Calculated properties

Compound, Space group, System, Theory, Result
AlHO, P213, -, r2SCAN, net magnetization 0.0 μ_B/atom
anti-Th3P4-type Y4Sb3, -, -, PBE, calculated energy gap 0.0 eV
Sc2NbSb2, P4/nmm, -, r2SCAN+rVV10, net magnetization 0.0 μ_B/atom
Na7B3N3Cl7, Pmm2, -, a fit to the RPA's screening (on r2SCAN's bands), inverse range of the dielectric screening 1.24 Å⁻¹
Sr2TiGeO6, "Fm-3m, No. 225", -, r2SCAN+rVV10, mean atomic volume 11 Å³/atom
MgPtGa, "Pnma, No. 62", -, r2SCAN, mean atomic volume 17 Å³/atom
compound TaMo (B2) with molybdenum richness equal to 0.5, -, -, PBE surface energies in the Wulff construction, fractional area of exposed {100} planes 9.11 %
RbSnBr3, Pna21, -, r2SCAN+rVV10, formation energy -1.3 eV atom⁻¹
W2CS2, "P63/mmc, No. 194", -, r2SCAN, formation energy -0.6 eV atom⁻¹
γ-VH2, "Fm-3m, No. 225", -, r2SCAN+rVV10, calculated energy gap 0.0 eV
"Si: the Si(001) surface with 2 F added, structure 9bbb54", -, -, PBEsol, relative energy (starting structure = 0) -0.41 eV
Ba2PdH, "I41/amd, No. 141", -, r2SCAN, net magnetization 0.0 μ_B/atom
Zr3O2N2F2, P-3m1, -, r2SCAN, net magnetization 0.0 μ_B/atom
USn2Bi, "P4/mmm, No. 123", -, r2SCAN, formation energy -0.2 eV atom⁻¹
Ca2ErH3, "P3m1, No. 156", face: (0 0 1), "a learned potential, on slabs that it relaxed and DFT didn't", "weighted surface energy ⟨γ⟩ from the Wulff construction (slabs optimised with an ML potential, not with DFT) 0.63 J m-2; relative area of the predominant {hkl} family on the equilibrium crystal shape (ECS), from MLIP-optimized slabs without DFT reoptimization 60 %; Wulff shape flatness (MLIP-relaxed slabs, no DFT relaxation) 1; Wulff shape elongation (MLIP-relaxed slabs, no DFT relaxation) 1.02; equilibrium morphology sphericity (slabs optimised by ML potential, not by DFT) 0.89; area fraction of {001} facets in the Wulff shape (MLIP-relaxed slabs, no DFT relaxation) 21 %"
RaBaPtTe, "F-43m, No. 216", -, r2SCAN, formation energy -1.2 eV atom⁻¹